Computed values

formula  space group  theory  energy to create one oxygen vacancy on a crystal facet [eV]
Li2ZrTeO6  R3  r2SCAN  0.90